Calculated properties

rVV10 predicts that a neutral V_S center (site 1 of 5) in Hf₂Zr₂TaS₁₀ (space group #164) (45 atoms/cell) has a N(E) within ~0.4 eV of EF of 0.358 states/eV per atom.
r²SCAN+SOC gives SrPt2GaAl (space group I-4m2) a N(E) within ~0.4 eV of EF of 0.431 states/eV per atom.
HSE06 hybrid DFT predicts that TiTaW₂ (space group #164) has a N(E) within ~0.4 eV of EF of 0.817 states/eV per atom.
HSE06 hybrid DFT predicts that MoP₂ (space group #36) has a N(E) within ~0.4 eV of EF of 0.122 states/eV per atom.
HSE06 hybrid DFT gives a Mn_W center (site 1 of 2) in Ta₃W₂Mo₂P₇ (space group #156) (1-in-6 replacement) a N(E) within ~0.4 eV of EF of 0.272 states/eV per atom.
DFT (PBEsol) predicts that Pd substituting for Cu in MgCuSb (space group Pnma) (1 in 8) has a N(E) within ~0.4 eV of EF of 0.184 states/eV per atom.
HSE06 hybrid DFT gives a neutral Ag_Zr center (site 2 of 5) in Zr₁₂AgAl₃ (space group #123) (32 atoms/cell) a N(E) within ~0.4 eV of EF of 0.717 states/eV per atom.
rVV10 predicts that a Zr_Hf center (site 2 of 4) in ordered HfS₀.₇₅SeTe₀.₂₅ (space group #156) (1-in-12 replacement) has a N(E) within ~0.4 eV of EF of 0.225 states/eV per atom.
mBEEF gives a neutral Sbᵢ center in ordered Sc₅Sb₁.₅As₁.₅ (space group #189) (32 atoms/cell) a N(E) within ~0.4 eV of EF of 0.735 states/eV per atom.
revTPSS predicts that Sc9ZrIn2 (space group P4/mmm) has a N(E) within ~0.4 eV of EF of 1.357 states/eV per atom.
r2SCAN meta-GGA gives a neutral Pt_Zn center (9-fold site) in Y₂PtZn₅ (space group #11) (32 atoms/cell) a N(E) within ~0.4 eV of EF of 0.472 states/eV per atom.
DFT (PBEsol) gives LaY₂B₆ (space group #166) a N(E) within ~0.4 eV of EF of 0.416 states/eV per atom, a Voigt–Reuss–Hill shear modulus of 109.2 GPa, a Hill-averaged Young's modulus of 261.2 GPa, a highest phonon frequency at q = 0 for the cell used in the calculation of 712.5 cm^-1, an enthalpy of mixing ΔH_mix from the P6/mmm end members YB₂ and LaB₂ of 49.96 meV per atom and a Poisson's ratio from the Hill-averaged bulk and shear moduli of 0.196.
DFT (PBEsol) gives a Ga_Zn center in CaZnIn (space group #157) (1-in-9 replacement) a N(E) within ~0.4 eV of EF of 0.537 states/eV per atom.
DFT (PBEsol) predicts that Ca₂Mg₃ZnIn (space group #2) has a N(E) within ~0.4 eV of EF of 0.538 states/eV per atom and an enthalpy of mixing ΔH_mix from the C2/m end members Ca₂Mg₃Zn₂ and Ca₂Mg₃In₂ of 4.412 meV per atom.
DFT (PBEsol) predicts that a Mo_Ti center in TiTaSn₄ (space group #140) (1-in-4 replacement) has a N(E) within ~0.4 eV of EF of 0.665 states/eV per atom.
AM05 gives MnFeCo₂Ni₄ (space group #123) a N(E) within ~0.4 eV of EF of 1.105 states/eV per atom, a spin polarisation of the electronic states near the Fermi level of -27.35 % and a maximum site-projected spin moment of 3.051 μ_B.
MVS predicts that TaWV₂S₈ (space group #25) has a N(E) within ~0.4 eV of EF of 0.310 states/eV per atom, a spin polarisation of the electronic states near the Fermi level of -24.35 % and a maximum site-projected spin moment of 1.271 μ_B.
DFT (PBEsol) predicts that Al substituting for Mg (next to 3 Ir and 5 Rh) in Mg4IrRh3 (space group R-3m) (1 in 16) has a N(E) within ~0.4 eV of EF of 0.765 states/eV per atom.
HSE06 hybrid DFT gives Zn substituting for V in C15 TaV2 (space group Fd-3m) (1 in 16) a N(E) within ~0.4 eV of EF of 0.571 states/eV per atom.
DFT (PBEsol) gives ordered Zr₀.₇₅Ti₀.₂₅Sb₀.₅As₀.₅ (space group #156) a N(E) within ~0.4 eV of EF of 0.360 states/eV per atom.
rVV10 gives a neutral V_S center (site 2 of 6) in TaWS₃Se (space group #6) (24 atoms/cell) a N(E) within ~0.4 eV of EF of 0.399 states/eV per atom.
r²SCAN+SOC gives a neutral Srᵢ center in Sr₂Pd₄Sn₃As (space group #115) (30 atoms/cell) a N(E) within ~0.4 eV of EF of 0.461 states/eV per atom.
r2SCAN meta-GGA gives a Ta_Nb center (site 2 of 4) in Nb₄MoCN₄ (space group #156) (1-in-16 replacement) a N(E) within ~0.4 eV of EF of 0.168 states/eV per atom.
r2SCAN meta-GGA gives a neutral Fᵢ center in Cs₄TlBi₃ (space group #25) (32 atoms/cell) a N(E) within ~0.4 eV of EF of 0.392 states/eV per atom.